Calculated properties

NiAl (space group Pm-3m, No. 221), sulfur trapped by the aluminum vacancy, S coordinated by 8 Ni and 6 Al
functional: r²SCAN
S LVM energy (lowest of 3 modes, fixed host): 9 meV
S vibrational energy ħω (middle of three modes, frozen host lattice): 9 meV
highest vibrational mode energy ħω of S (host atoms fixed): 9 meV